Calculated properties

We ran PET-OMat-S (machine-learned potential) on NbCo2Zn (Fm-3m) (-1.2% biaxial strain in the (001) plane) and found that its atomic volume is 13 Å^3/atom.

We ran optPBE-vdW on CuK$_{5}$SbAs (R3m, #160) and found that its calculated minimum vertical band gap is 0.859 eV.

When ZnHfN2 (P3m1) is calculated with r2SCAN, the formation energy is -1.3 eV per atom.

We ran r2SCAN on Nb$_{2}$Zr$_{2}$CO$_{3}$ (Cmmm, #65) and found that its crystallographic density D$_{x}$ is 7.564 g cm⁻³, its mean nearest-neighbour (NN) spacing is 2.209 Å, its unit cell dimension a is 6.090 Å, its unit cell dimension b is 9.000 Å, its c-axis length is 3.431 Å and its mean distance d$_{avg}$ of the 6 nearest atoms from the O site is 2.300 Å.

We ran r2SCAN on Cu$_{2}$W (P6/mmm, #191) (on the lattice of TiCu2) (remark: doubtful) and found that its ρ(300 K) is 31 micro-ohm cm.

We ran PBEsol on InB4P3As2 (R3m) (at 6 GPa) and found that its D(E) averaged from about 0.2 eV below to about 0.2 eV above E$_{F}$ is 0.166 states/eV per atom.

We ran PBEsol on Cs$_{5}$F$_{4}$Cl (C2/m, #12) (+2.25% shear strain between [100] and [010]) (remark: without LO-TO splitting) and found that its highest Γ-point phonon frequency is 197 1/cm.

We ran mTASK on AlLa$_{3}$O (Pm$\bar{3}$m, #221) (remark: doubtful) and found that its D(E) averaged from about 0.2 eV below to about 0.2 eV above E$_{F}$ is 0.532 states/eV per atom.